derived from AMSET without the carriers' screening of phonons (r2SCAN's bands fitted to HSE06's, with spin-orbit coupling), and from the phonons' Boltzmann equation (r2SCAN+rVV10) run on KTl3Te2SeS in P21, temperature: 300, bands: hse06, carriers: electrons, doping: 19 finished: peak dimensionless figure of merit for electron carriers at 300 K with the calculated phonon thermal conductivity κ_ph = 0.38
derived from AMSET without the carriers' screening of phonons (r2SCAN's bands fitted to HSE06's, with spin-orbit coupling), and from the phonons' Boltzmann equation (r2SCAN+rVV10) run on Cd2AuGaTe4 in No. 121, temperature: 300, bands: hse06, carriers: electrons, doping: 19 finished: peak dimensionless figure of merit for electron carriers at 300 K with the calculated phonon thermal conductivity κ_ph = 0.18
derived from AMSET without the carriers' screening of phonons (r2SCAN's bands fitted to HSE06's, with spin-orbit coupling), and from the phonons' Boltzmann equation (r2SCAN) run on BaGe2As2 in P42mc, temperature: 300 finished: peak dimensionless figure of merit for electron carriers at 300 K with the calculated phonon thermal conductivity κ_ph = 0.23
derived from AMSET without the carriers' screening of phonons (r2SCAN's bands fitted to HSE06's, with spin-orbit coupling), and from the phonons' Boltzmann equation (r2SCAN+rVV10) run on GaGeAsTe in No. 160, temperature: 300 finished: peak dimensionless figure of merit for electron carriers at 300 K with the calculated phonon thermal conductivity κ_ph = 0.06
derived from AMSET without the carriers' screening of phonons (r2SCAN's bands fitted to HSE06's, with spin-orbit coupling), and from the phonons' Boltzmann equation (r2SCAN+rVV10) run on sulvanite-type copper tantalum telluride, temperature: 300 finished: peak dimensionless figure of merit for electron carriers at 300 K with the calculated phonon thermal conductivity κ_ph = 0.20
derived from AMSET without the carriers' screening of phonons (r2SCAN's bands fitted to HSE06's, with spin-orbit coupling), and from the phonons' Boltzmann equation (r2SCAN+rVV10) run on Te5S in C2, temperature: 300 finished: peak dimensionless figure of merit for electron carriers at 300 K with the calculated phonon thermal conductivity κ_ph = 0.27
derived from AMSET without the carriers' screening of phonons (r2SCAN's bands fitted to HSE06's, with spin-orbit coupling), and from the phonons' Boltzmann equation (r2SCAN) run on Li3Zr4Ni4In3Pb in No. 160, temperature: 300, bands: hse06, carriers: electrons, doping: 19 finished: peak dimensionless figure of merit for electron carriers at 300 K with the calculated phonon thermal conductivity κ_ph = 0.19
derived from AMSET without the carriers' screening of phonons (r2SCAN's bands fitted to HSE06's, with spin-orbit coupling), and from the phonons' Boltzmann equation (r2SCAN) run on Cu3PSe3S in No. 8 finished: peak dimensionless figure of merit for electron carriers at 300 K with the calculated phonon thermal conductivity κ_ph = 0.15